First-principles data

## Ta4WNb [P4/mmm]
MS-PBEl results
calculated band-gap energy: 0.0 eV

## Sr2Rh3Sn [R-3m]
PBEsol results
density of states within about 0.2 eV of the Fermi energy: 0.586 states/eV per atom
Hill shear modulus: 45.08 GPa
isotropic Young's modulus in the Voigt–Reuss–Hill (VRH) scheme: 118.3 GPa
C11: 167.3 GPa
C12: 59.93 GPa
C13: 74.97 GPa

## orthorhombic BaSrMgP2 [#36]
HSE06 results
calculated lowest direct band-gap energy E_dir: 1.884 eV

## orthorhombic CuAg2 [#69]
SOGGA results
remark: doubtful: the cells may differ in a second way, such as a distortion that only some of them made, so their differences needn't come from the stated change
density of states within about 0.4 eV of the Fermi energy: 0.273 states/eV per atom

## MgLaCuP2 [P3m1]
mBJ results
CBM effective mass: 0.69 m₀

## Ca2Na2SeTeF2 [P4mm]
PBEsol results
formation energy: -2.2 eV/atom

## orthorhombic InAlAsBi [#17]
PET-MAD-S 1.6 (machine-learned potential) results
Hill shear modulus: 24.67 GPa
isotropic Young's modulus in the Voigt–Reuss–Hill (VRH) scheme: 63.57 GPa
νH: 0.288
polycrystalline P-wave velocity: 3.755 km/s
aggregate shear-wave velocity VS: 2.047 km/s
ΘD (elastic): 218.7 K

## rhombohedral PdSnS2 [#166], using the PdSnSe2 cell parameters
PBEsol results
density of states within about 0.2 eV of the Fermi energy: 0.721 states/eV per atom
average vF: 5.454 10⁵ m/s
direction-averaged ωp: 5.656 eV
unscreened plasma energy in the basal plane: 5.671 eV
Drude plasma energy ħω_p along the c axis: 5.625 eV
⟨ρλ⟩ (orientational average): 9.525 10⁻¹⁶ Ω m²